Simulation summary

1. reduced-density amorphous InGaZnO4 (ρ = 4.75 g cm⁻³), Zn atom (bonded to 5 O at 1.98 to 2.26 Å), defect-free, quenched sample 8: HSE06 on r2SCAN geometries (remark: such values missed their lab check; a learned potential made the glass) ⁶⁷Zn quadrupolar coupling constant C_Q 21.4 MHz